{"compound": "AsS₂", "space_group": "Pa3̄", "method": "rev-vdW-DF2", "electronic DOS in a window of about ±0.4 eV centered on the Fermi energy [states/eV per atom]": 0.706, "Hill shear modulus [GPa]": 14.11, "Hill-averaged Young's modulus [GPa]": 39.77, "ΔE (vs. P21 phase) [meV atom⁻¹]": 283.2, "Poisson's ratio ν_H in the Hill approximation": 0.410, "speed of sound (longitudinal, polycrystalline) [km s⁻¹]": 4.836}